InPt<sub>2</sub>Tb in P6<sub>3</sub>/mmc, (11-20) surface plane; r²SCAN; molecular H<sub>2</sub>O adsorption energy (DFT, r2SCAN) -0.97 eV
B<sub>2</sub>Pd<sub>5</sub> in C2/c, (100) surface plane; r²SCAN; molecular H<sub>2</sub>O adsorption energy (DFT, r2SCAN) -0.56 eV
In2Ir2O7 in Fd-3m, (111) surface; r²SCAN; molecular H<sub>2</sub>O adsorption energy (DFT, r2SCAN) -1.02 eV
Pb<sub>3</sub>Rh<sub>5</sub> in Pbam, (041) surface plane; r²SCAN; molecular H<sub>2</sub>O adsorption energy (DFT, r2SCAN) -0.53 eV
Co<sub>4</sub>GdSn<sub>6</sub> in I-42m, (001) surface plane; r²SCAN; molecular H<sub>2</sub>O adsorption energy (DFT, r2SCAN) -0.79 eV
CaHf3N4 in R-3m, (01-18) surface; r²SCAN; molecular H<sub>2</sub>O adsorption energy (DFT, r2SCAN) -0.75 eV
AlFe<sub>2</sub>Tm in Pmma, (001) surface plane; r²SCAN; molecular H<sub>2</sub>O adsorption energy (DFT, r2SCAN) -0.85 eV
NiSiV in Pnma, (210) surface plane; r²SCAN; molecular H<sub>2</sub>O adsorption energy (DFT, r2SCAN) -0.87 eV